Computed values

Crystal; Case; Theory; Remark; Result
amorphous Ta2O5 with a surface OH concentration of 4.7 × 10¹⁴ cm⁻²; etch step *Ta + *OH + HBr(g) → *Ta-Br + H2O(g) (HBr turning OH into H2O), Ta site with six starting O neighbours at 1.86, 1.90, 1.93, 1.97, 2.16, 2.17 Å, cell area 1.27 nm²; RPBE//r²SCAN+rVV10; "not checked against measurements; a barrierless path may exist; a higher saddle may lie on the way; one patch of a glass that a learned potential made; the saddle covers only a later part of the step; the saddle covers only part of the step; the surface is metastable, as it has a lower form"; reverse barrier from the adsorbed products 0.06 eV
fivefold site of GaF3(01-12); "ligand transfer F* + BCl3 → Cl* + BFCl2, which hands Cl to a top Ga atom (originally bonded to 5 F; already with 2 Cl in place of as many F), in-plane supercell area: 2.01 nm2"; r²SCAN+rVV10; "this method missed its lab check on barriers; a higher saddle may lie on the way; other bonds change too; the saddle covers only part of the step"; reverse barrier from the adsorbed products 1.74 eV
Hf2=O• dangling bond near the a-HfO2/1L WSe2 interface; 1.2 Å into the amorphous HfO2 from interface 2, total charge 0, reaction: O-H + H′2 → O-H′ + HH′; HISS; "one path at one site in one model; an end point may not be fully relaxed; more than one step, with one saddle converged; not checked against measurements"; reverse activation energy 1.19 eV
bare GaP(110); "etch step *PH2 + *PH → *P + PH3(g) (PH3 forming from PH2 and a neighbouring PH; once the site has reacted with 3 HCl), 1.25 nm² cell"; rev-vdW-DF2//r²SCAN+rVV10; "not checked against measurements; the initial surface may have a lower form; the product's form varies between like surfaces"; reverse barrier from the adsorbed products 0.59 eV
O vacancy in the vicinity of the a-SiO2/a-Hf0.5Zr0.5O2 interface; 5.4 Å into the amorphous SiO2 from interface 1, total charge 0, reaction: Si-Si + H2 → Si-H + H-Si; HISS; "one path at one site in one model; the products have a lower arrangement; not checked against measurements"; "reverse activation energy 1.88 eV; energy change of the reaction (products minus reactants) 1.63 eV"
a regular In-O bond near the interface of Al2O3 on cation-terminated In0.5Ga0.5As(001); 0.5 Å into the amorphous Al2O3 from interface 1, the upper cation-terminated (001) face of In0.5Ga0.5As against Al2O3, total charge 0, reaction: In-O + H2O → In-OH + H-O; RPBE; "one path at one site in one model; the products have a lower arrangement; not checked against measurements"; "reverse activation energy 0.59 eV; energy change of the reaction (products minus reactants) -0.13 eV"
amorphous Si3N4 with 4.3 NH2 and 4.3 NH per nm²; reaction N-H* + HfCl4 → N-HfCl3* + HCl (first ligand exchange), 1.16 nm² cell; RPBE//r²SCAN+rVV10; "r2SCAN+rVV10 missed its lab check on barriers; a lower path may exist; its edge-sharing tetrahedra may be unusually reactive; one patch of a glass that a learned potential made"; backward barrier, largest climb from a minimum to a saddle 0.15 eV
clean w-ZnO(10-10); reaction ZrCp(NMe2)3 → Zr(C5H5)(NMe2)2* + NMe2* (dissociative adsorption), 1.34 nm² simulation cell; r²SCAN+rVV10; "this method missed its lab check on barriers; a higher saddle may lie on the way; a lower path may exist; crowded by its periodic images; the saddle covers only a later part of the step; the saddle covers only part of the step"; reverse activation energy 0.92 eV
O vacancy in the vicinity of the a-HfO2/a-La2O3 interface; 0.5 Å into the amorphous HfO2 from interface 1, total charge 0, reaction: the O vacancy + H2 → 2 H on its cations; HISS; "one path at one site in one model; may include a change elsewhere in the stack; a lower spin state wasn't relaxed; not checked against measurements"; reverse activation energy 3.75 eV
Si(001) 2×1 surface without co-adsorbates; "reaction CH2* → CH* + H* (decomposition of an adsorbed fragment; the group's H moves to a surface Si atom that is two bonds from its site) bridging the two atoms of one dimer (Si and Si), 2.36 nm² simulation cell"; HSE06-D3(BJ)//r²SCAN+rVV10; r2SCAN+rVV10 missed its lab check on barriers; reverse activation energy 1.59 eV
Ga DB backed by three As atoms near the GaAs(110)/HfO2 interface; 1.0 Å into the GaAs from interface 1, the upper (110) face of GaAs against HfO2, total charge 0, reaction: Ga• + H2O → Ga-OH + H; LC-ωPBE; "one path at one site in one model; the released atom ends up bonded, not free; may include a change elsewhere in the stack; not checked against measurements"; reverse activation energy 1.06 eV
Ge(111), with one Br on each top Ge atom; "etch step (*Ge)2GeBr2 + HCl(g) → (*Ge)GeBr2Cl + *GeH (HCl breaking the Ge-Ge back bond; once the site has reacted with 1 Br2), 1.25 nm² cell"; RPBE//r²SCAN+rVV10; "r2SCAN+rVV10 missed its lab check on barriers; a barrierless path may exist; a higher saddle may lie on the way; an adsorbed atom starts beneath the surface; includes the strain of a crowded layer; other bonds change too; the path was followed in a higher electronic state; the saddle covers only a later part of the step; the saddle covers only part of the step"; reverse activation energy 1.10 eV